Calculated properties

Within HSE06, Ag2CdSnS2Se2 [Aem2] is found to have a calculated electronic band gap of 0.00 eV.
Within r2SCAN, Ni₉AuSi₂ [P4/mmm] is found to have a theoretical density of 9.782 g cm⁻³, a mean nearest-neighbour distance of 2.430 Å, an a-axis length of 3.542 Å, a unit-cell parameter c of 10.57 Å and an average of the 12 shortest interatomic distances from the Si site of 2.461 Å.
MnFe [Cmmm] (ε_biax = -1.2% in the (010) plane) was studied in HSE12s (remark: doubtful: the run may have ended in a false, metastable or unconverged electronic or spin state), where its density of states within about 0.2 eV of the Fermi energy equals 0.326 states/eV per atom, its near-EF spin polarization equals -41.52 % and its largest on-site spin moment equals 3.653 Bohr magnetons.
Within BEEF-vdW, U2N2Te [I4/mmm] (+1.8% shear strain between [100] and [001]) is found to have a density of states within about 0.2 eV of the Fermi energy of 1.196 states/eV per atom, a near-EF spin polarization of 99.91 % and a largest on-site spin moment of 1.952 Bohr magnetons.